When Ge4O5 (space group I4/m, #87) is calculated with PBE, the density of states within about 0.2 eV of the Fermi energy is 0.229 states/eV per atom.
When VScPSb (space group P63mc, #186) is calculated with SCAN (remark: doubtful: it includes the strain energy of another functional's geometry), the formation energy per atom is -0.87 eV atom⁻¹.
Experimentally, unstrained GaS (phase not stated) has a band gap of 2.5 eV (indirect, bulk). We ran r²SCAN+rVV10 on GaS (gallium(II) sulfide) (space group P63mc, #186) (on the lattice of GaSe) and found that its calculated energy band gap is 1.38 eV.
When Ba2FeTaO6 (barium iron tantalate) (space group P4/mmm, #123) (+1.5% biaxial strain in the (001) plane) is calculated with PET-OMat-S (machine-learned potential) (remark: not the ground state), the atomic volume is 14.1 Å^3/atom.
When LaFeAl2O6 (space group I-42m) is calculated with r²SCAN (remark: not the ground state), the atomic volume is 10.1 Å^3/atom.
When an ultrathin sheet of hafnium zirconium niobium selenide (HfZrNbSe6) (+0.75% biaxial strain in its plane) is calculated with revPBE (remark: doubtful), the density of states within about 0.2 eV of the Fermi energy is 0.522 states/eV per atom.
When the Cd-Ga compound CdGa5 (space group P-6m2, #187) is calculated with PBEsol, the crystallographic density D_x is 6.914 g/cc, the mean nearest-neighbor separation is 2.924 Å, the cell parameter a is 2.924 Å, the c-axis lattice parameter is 14.96 Å and the ⟨d⟩ from the Cd site to its 12 NNs is 3.036 Å.
As measured, SiO2 (α-tridymite) has a formation enthalpy of -909.06 kJ/mol (298 K). We ran r²SCAN on β-quartz silica (remark: doubtful: it includes the strain energy of another functional's geometry) and found that its formation energy per atom is -3.04 eV atom⁻¹.
When α-lithium iron phosphate (-3% biaxial strain in the (001) plane) is calculated with PET-OMat-S (machine-learned potential) (remark: not the ground state), the energy relative to the unstrained structure is 11.92 meV atom⁻¹ and the mean in-plane stress σ_∥ (positive = tensile) is -6.122 GPa.
When SnGeSi4N8 (space group Pm, #6) (+1.5% biaxial strain in the (001) plane) is calculated with GFN1-xTB (tight binding) (remark: doubtful), the directionally averaged hole effective mass (harmonic mean) is 2.239 mₑ.
We ran r²SCAN on HgZn3S4 (space group P3m1) (+1.5% biaxial strain in the (0001) plane) and found that its electron effective mass m* is 0.15 mₑ.
When Zn5Se2Te3 (space group R3m, #160) (-3.6% biaxial strain in the (0001) plane) is calculated with PBEsol, the atomic volume is 24.5 Å^3/atom.
When K2AuBiI6 (space group Fm-3m) is calculated with PBEsol, the atomic volume is 41.5 Å^3/atom.
We ran r²SCAN+rVV10 on Si7C6Ge (space group R3m) (at 2 GPa) and found that its atomic volume is 11.7 Å^3/atom.
When bismuth aluminum oxide (BiAlO3) (space group R-3c, #167) is calculated with PBE+D3(BJ), the calculated energy band gap is 2.49 eV.
When Si2GeO6 (space group C2, #5) is calculated with optB88-vdW (remark: doubtful), the directionally averaged hole effective mass (harmonic mean) is 3.572 mₑ.